Computed values

When the (Sc_{Zr} + V_{O}) complex in monoclinic zirconium(IV) oxide (P2₁/c, #14) (charge +2, spin 1/2, on the O site with 3 Zr at a mean 2.09 Å, about C1 symmetry, nucleus: Zr with 7 O at 2.04 to 2.28 Å, 4.66 Å from the atom with the most spin) is calculated with PBEsol on HSE06 geometries, the quadrupole coupling eQVzz/h of ⁹¹Zr is -25.1 MHz and the net spin on the atom (in its Voronoi cell) is 0.002 electrons.